Computed values

Task: estimate the r2SCAN+rVV10 result for HgAuUTe$_{3}$ [No. 63].
Answer: calculated band gap with SOC 0.00 eV

Q: What does HSE06 give for SrLaAuSn [F-43m]?
A: The calculated band gap with SOC is 0.00 eV.